Calculated properties

DFT (r2SCAN) predicts that Ni substituting for Li (3-fold site) in Li2O [Pnma] (1 in 32) has a substitutional energy of 3.60 eV. DFT (LDA) predicts that S_B (9-fold site) in Ti3B4 [C2/m, monoclinic] (1 out of 20) (remark: doubtful: it includes the strain energy of another functional's geometry) has a substitutional energy of -0.21 eV. vdW-DF2 gives Mn_Fe in FeRhNi6 [P4/mmm, tetragonal] (1 out of 4) (remark: doubtful: it includes the strain energy of another functional's geometry) a substitutional energy of -0.13 eV. DFT (LDA) predicts that As_S (site 1 of 2) in Cu2CdGeS3Te [Cm, monoclinic] (1 out of 12) (remark: doubtful: it includes the strain energy of another functional's geometry) has a substitutional energy of 1.59 eV. BEEF-vdW predicts that Ga_Zn (site 1 of 2) in HfAu5Zn4 [P4/mmm, tetragonal] (1 out of 16) (remark: doubtful: it includes the strain energy of another functional's geometry) has a substitutional energy of 0.20 eV. DFT-PBEsol gives Hf_Ti in MgTi3N [R-3m, rhombohedral] (1 out of 21) a substitutional energy of 0.27 eV. DFT-PBEsol gives Pt_Pd in HfPd [Cmcm, orthorhombic] (1 out of 12) a substitutional energy of -0.93 eV. DFT (r2SCAN) predicts that Fe_Ir in Ir2NiGa [Fm-3m, cubic] (1 out of 16) has a substitutional energy of -0.17 eV. DFT (LDA) gives P_N (next to 2 Ga, 3 Sc and 1 Y) in Y3Sc2GaN6 [Cm, monoclinic] (1 out of 18) (remark: doubtful: it includes the strain energy of another functional's geometry) a substitutional energy of 1.13 eV. hybrid DFT (HSE06) gives Sb_Si in HfGe2SiO8 [Pm, monoclinic] (1 out of 4) a substitutional energy of 5.26 eV. DFT-PBEsol predicts that Al_Zn (site 3 of 3) in ScZn3InO6 [R3m, rhombohedral] (1 out of 9) has a substitutional energy of -2.74 eV. DFT (LDA) gives Cd_Bi (8-fold site) in MgLa3Bi5 [P6_3/mcm, hexagonal] (1 out of 20) (remark: doubtful: it includes the strain energy of another functional's geometry) a substitutional energy of 0.46 eV.